BBr2 adsorbed on Mo(321) by rev-vdW-DF2 (remark: some starts fell apart, so it may be short-lived) => smallest bond length between Br of the adsorbate and Mo of the surface 2.71 Å, smallest bond length between B of the adsorbate and Mo of the surface 2.21 Å, largest Br-B bond length inside the adsorbate 2.09 Å